Simulation summary

Formula	Method	Remark	Inverse interface capacitance with both electronic and lattice screening [m²/F]	Relaxed-ion interfacial contribution to the equivalent oxide thickness [angstrom]
CoSi2(110) (Fm-3m) with a ZrO2(110) (Pca2_1) overlayer	r2SCAN+rVV10	an idealized interface; this method failed its lab check	0.9	0.3
WSi2(110) (I4/mmm) with an YOF(01-12) (R-3m) overlayer	r2SCAN+rVV10	an idealized interface; this method failed its lab check	-0.8	-0.3
Pbam PbZrO3(001), distorted by relaxation, on I41/amd Mo2N(001)	r2SCAN+rVV10	it rests on a soft mode; an idealized interface; this method failed its lab check	-0.1	0.0
Rh(100) (Fm-3m) with a MgAl2O4(100) (Fd-3m) overlayer	r2SCAN+rVV10	an idealized interface; this method failed its lab check	0.5	0.2
Pca21 HfO2(100) on Fm-3m TaC(100)	r2SCAN+rVV10	an idealized interface; this method failed its lab check	0.3	0.1
P42/nmc ZrO2(100), distorted by relaxation, on P42/mnm RuO2(100)	r2SCAN+rVV10	it rests on a soft mode; an idealized interface; this method failed its lab check	1.4	0.5
NiAl(110) (Pm-3m) with an Al2O3(100) (C2/m) overlayer	r2SCAN+rVV10	an idealized interface; this method failed its lab check	-0.3	-0.1
Fm-3m BaF2(111) on Fm-3m HfN(100)	r2SCAN+rVV10	an idealized interface; this method failed its lab check	-1.4	-0.5
W(110) (Im-3m) with a LaAlO3(110) (Pm-3m) (distorted by relaxation) overlayer	r2SCAN+rVV10	an idealized interface; this method failed its lab check	0.4	0.1
W(111) (Im-3m) with a BaF2(111) (Fm-3m) overlayer	r2SCAN+rVV10	an idealized interface; this method failed its lab check	0.1	0.0
Ni(110) (Fm-3m) with a SrHfO3(001) (Pnma) overlayer	r2SCAN+rVV10	an idealized interface; this method failed its lab check	-0.8	-0.3
ML MoSe2 with a GeO2(10-10) (P3_121) overlayer	r2SCAN+rVV10	an idealized interface; this method failed its lab check	1.7	0.6
Ru(10-10) (P6_3/mmc) with an Al2O3(100) (C2/m) overlayer	r2SCAN+rVV10	an idealized interface; this method failed its lab check	-0.2	-0.1
P21/c La2SiO5(010) on Fm-3m Pt(111), which rearranged	r2SCAN+rVV10	an idealized interface; this method failed its lab check	-3.3	-1.1
Fm-3m BaF2(111) on monolayer WS2	r2SCAN+rVV10	an idealized interface; this method failed its lab check	6.5	2.2
ML HfS2 with a BaF2(110) (Fm-3m) overlayer	r2SCAN+rVV10	an idealized interface; this method failed its lab check	6.8	2.3
Mo2N(001) (I4_1/amd) with a ZnGa2O4(100) (Fd-3m) overlayer	r2SCAN+rVV10	an idealized interface; this method failed its lab check	-0.1	0.0
Mo(110) (Im-3m) with a LaScO3(100) (Pnma) overlayer	r2SCAN+rVV10	an idealized interface; this method failed its lab check	-0.4	-0.1
ML WSe2 with a SiO2(100) (I-42d) overlayer	r2SCAN+rVV10	an idealized interface; this method failed its lab check	4.6	1.6
ML MoS2 with a GeO2(10-10) (P3_121) overlayer	r2SCAN+rVV10	an idealized interface; this method failed its lab check	7.8	2.7
Fe(110) (Im-3m) with a TeO2(110) (P4_12_12) overlayer	r2SCAN+rVV10	an idealized interface; this method failed its lab check	-0.3	-0.1
R-3c Al2O3(01-12) on Pnma NiSi(001)	r2SCAN+rVV10	an idealized interface; this method failed its lab check	-0.8	-0.3
P42/nmc HfO2(001), distorted by relaxation, on Fm-3m TiC(100)	r2SCAN+rVV10	an idealized interface; this method failed its lab check	0.3	0.1
ML MoS2 with an YOF(0001) (R-3m) overlayer	r2SCAN+rVV10	an idealized interface; this method failed its lab check	10.6	3.7
ML HfS2 with a BN(110) (F-43m) overlayer	r2SCAN+rVV10	an idealized interface; this method failed its lab check	10.7	3.7
Ni(110) (Fm-3m) with a BN(110) (F-43m) overlayer	r2SCAN+rVV10	an idealized interface; this method failed its lab check	-2.5	-0.9
Rh(111) (Fm-3m) with a ZrO2(111) (Fm-3m) (distorted by relaxation) overlayer	r2SCAN+rVV10	it rests on a soft mode; an idealized interface; this method failed its lab check	0.6	0.2
Cmc21 Si2N2O(010) on P63/mmc Co(10-11)	r2SCAN+rVV10	an idealized interface; this method failed its lab check	-2.0	-0.7
Fm-3m BaF2(111) on Fm-3m Ir(110)	r2SCAN+rVV10	an idealized interface; this method failed its lab check	-1.0	-0.3
Au(110) (Fm-3m) with a ZrO2(110) (Fm-3m) (distorted by relaxation) overlayer	r2SCAN+rVV10	it rests on a soft mode; an idealized interface; this method failed its lab check	1.4	0.5
P4/nmm LaOF(100) on Im-3m Ta(110)	r2SCAN+rVV10	an idealized interface; this method failed its lab check	-1.2	-0.4
Ru(10-11) (P6_3/mmc) with an AlGaN2(100) (Pmc2_1) overlayer	r2SCAN+rVV10	an idealized interface; this method failed its lab check	-1.2	-0.4